The initial uptake of tricarbonyl(trimethylenemethane)ruthenium after the inhibitor 1-hexyne (100 Pa; a full layer wherever it stays) on bare TiN(100) versus amorphous Si3N4 with 4.3 NH2 and 4.3 NH per nm² (precursor at 10 Pa) was studied in transition-state theory on r2SCAN+rVV10 (no better than guessing on published processes) (remark: this method missed its lab check on sticking probabilities; first steps on ideal surfaces, not a film's selectivity; one patch of a glass that a learned potential made; the limits are for a further step that takes 1 s or no time; the slab has a lower form; this approach missed its lab check on selectivity; uptake on TiN(100) is rough), where its lower bound of log10 of the TiN(100)-to-Si3N4 uptake-rate ratio at 150 °C equals -22.6, its lower bound of log10 of the TiN(100)-to-Si3N4 uptake-rate ratio at 250 °C equals -20.2, its lower bound of log10 of the TiN(100)-to-Si3N4 uptake-rate ratio at 350 °C equals -19.0, its upper end of the estimated range of log10 of the TiN(100)-to-Si3N4 uptake rate ratio at 150 °C equals -18.5, its upper end of the estimated range of log10 of the TiN(100)-to-Si3N4 uptake rate ratio at 250 °C equals -13.5 and its upper end of the estimated range of log10 of the TiN(100)-to-Si3N4 uptake rate ratio at 350 °C equals -11.7.